First-principles data

At the LDA level, trigonal selenium shows a theoretical band gap of 0.2 eV. Experiment gives it a band gap of 1.74 eV (hexagonal, 300 K, direct).

According to PBEsol, Ca6SnGeO2 (I4/mmm) has a theoretical band gap of 0.0 eV.

According to SCAN, MnZnO2 (manganese zinc oxide) (Pm, monoclinic) (with the lattice vectors of CoZnO2) has a theoretical band gap of 0.0 eV.

At the RPBE level, ZnCd2S2Se (P3m1, trigonal) shows a theoretical band gap of 1.1 eV.

According to PBE+SOC, TaSi2 (I4/mmm) has a theoretical band gap of 0.0 eV. Measurements on TaSi2 (P6222) find a band gap of 0 eV (a metal, no gap).

At the r²SCAN level, Lu3NTe3 (P-62m, hexagonal) shows a theoretical band gap of 0.3 eV.

At the LAK level, PbSiGe2 (R3m, rhombohedral) (+1.6% [0001] uniaxial strain) shows a theoretical band gap of 0.0 eV.

According to LDA, Hf2ZrSnO8 (P1) (+1.6% uniaxial strain along [001]) has a theoretical band gap of 3.4 eV.